Calculated properties

Q: What does rev-vdW-DF2 give for a substitutional Sb impurity at the Se site (site 2 of 3) in trigonal TaMoSe3Te (space group P3m1, #156) (8.33% Sb doping)?
A: The DOS near E_F (about ±0.4 eV) is 0.451 states/eV per atom.

Task: estimate the PBE+D3(BJ) result for hexagonal SnMo3S8 (space group P-6m2, #187).
Answer: DOS near E_F (about ±0.4 eV) 0.080 states/eV per atom

Task: estimate the r2SCAN+SOC result for rhombohedral PtCuAl4 (space group R-3m, #166).
Answer: DOS near E_F (about ±0.4 eV) 0.338 states/eV per atom

Q: What does r2SCAN+D3(BJ)-ATM+SOC give for a neutral Mo interstitial in TaMo3S6Se2 (space group Pm) (24-atom cell) (remark: doubtful: the cells may differ in a second way, such as a distortion that only some of them made, so their differences needn't come from the stated change)?
A: The DOS near E_F (about ±0.4 eV) is 0.201 states/eV per atom.